Computed values

| Formula | Method | Remark | Result |
|---|---|---|---|
| zircon-type NbBO4(110)/matlockite-type BaHBr(101) | r²SCAN+rVV10 | - | work of separation 0.733 J/m²; shortest distance across 2.61 Å; interface dipole 0.383 eV |
| cubic TiN(100)/PuBr3-type DyCl3(001) | r²SCAN+rVV10 | this method failed a lab check: work of separation | work of separation 0.393 J/m² |
| cubic CaS(100)/cubic Ba2MgWO6(100) | r²SCAN+rVV10 | - | work of separation 1.56 J/m²; shortest distance across 2.45 Å; interface dipole 0.0261 eV |
| cubic SrO(100)/t-HfO2(100), fit 3 | r²SCAN+rVV10 | - | work of separation 1.05 J/m²; shortest distance across 2.09 Å; interface dipole -1.83 eV |
| cubic GaAs(110)/mullite-type Bi2Al4O9(010) | r²SCAN+rVV10 | - | work of separation 0.433 J/m²; shortest distance across 1.92 Å; interface dipole 1.27 eV |
| Fm-3m LiCl(100) on P-421m AgYTe2(100), fit 2 | r²SCAN+rVV10 | - | work of separation 0.160 J/m²; shortest distance across 2.67 Å; interface dipole -1.06 eV |
| rhombohedral LaAlO3(11-20)/cubic Y2O3(110) | r²SCAN+rVV10 | - | work of separation 1.54 J/m²; shortest distance across 2.19 Å; interface dipole 1.88 eV |
| R-3m RbLaO2(0001) on I4/mmm Bi2O2Se(101) | r²SCAN+rVV10 | - | work of separation 0.619 J/m²; shortest distance across 2.79 Å; interface dipole -1.59 eV |
| cubic NaCl(100)/tetragonal PrOCl(001) | r²SCAN+rVV10 | - | work of separation 0.484 J/m²; shortest distance across 2.64 Å; interface dipole -1.08 eV |
| Fm-3m NaBr(110) on I41/amd HfSiO4(100) | r²SCAN+rVV10 | - | work of separation 0.911 J/m²; shortest distance across 2.16 Å; interface dipole -1.07 eV |
| MgCu2-type YPt2(110)/cubic SiGe(110) | r²SCAN+rVV10 | this method failed a lab check: work of separation | work of separation 2.91 J/m² |
| cubic GaAs(111)B/rhombohedral TlErS2(0001) | r²SCAN+rVV10 | - | work of separation 0.319 J/m²; shortest distance across 2.54 Å; interface dipole 2.08 eV |
| orthorhombic Pd3Te2(010)/t-ZrO2(001) | r²SCAN+rVV10 | this method failed a lab check: work of separation | work of separation 0.621 J/m² |
| bct In(101)/rhombohedral B6P(0001) | r²SCAN+rVV10 | this method failed a lab check: work of separation | work of separation 1.94 J/m² |
| Ni(111)/SrMoO4(112) | r²SCAN+rVV10 | this method failed a lab check: a work of adhesion's change between two substrates | work of separation 0.960 J/m²; work of adhesion (at most twice the metal's surface energy) 0.956 J/m²; contact angle 128 degrees |
| W(110)/TiN(001) | r²SCAN+rVV10 | - | work of separation 3.24 J/m²; work of adhesion (at most twice the metal's surface energy) 3.24 J/m²; contact angle 99.9 degrees; spacing 2.12 Å |
| Fm-3m Cu(111) on I41md TaP(103) | r²SCAN+rVV10 | - | work of separation 2.89 J/m²; shortest distance across 2.22 Å; contact potential -0.0453 eV |
| delafossite PtCoO2(0001)/trigonal Ta2C(0001), fit 4 | r²SCAN+rVV10 | - | work of separation 7.68 J/m²; shortest distance across 2.43 Å; contact potential 0.513 eV |
| cubic LiBr(100)/orthorhombic Na3AgO2(001) | r²SCAN+rVV10 | - | work of separation 0.603 J/m²; shortest distance across 1.91 Å; interface dipole 2.74 eV |
| Zr3Te2 homobilayer | r²SCAN+rVV10 | this method failed a lab check: work of separation | work of separation 0.442 J/m² |
| hexagonal Dy(0001)/cubic YMg(111) | r²SCAN+rVV10 | - | work of separation 2.05 J/m²; shortest distance across 3.12 Å; contact potential 0.593 eV |
| orthorhombic MgB7(011)/tetragonal Ba2PbO4(110) | r²SCAN+rVV10 | - | work of separation 2.72 J/m²; shortest distance across 1.47 Å; interface dipole 0.948 eV |
| Sn(100)/Ta-terminated Ta2N(0001) | r²SCAN+rVV10 | - | work of separation 3.43 J/m²; contact angle 0 degrees; spacing 2.28 Å |
| corundum-type Cr2O3(01-12)/rhombohedral Al2O3(01-12), fit 2 | r²SCAN+rVV10 | - | work of separation 4.13 J/m²; shortest distance across 1.86 Å; interface dipole -0.223 eV |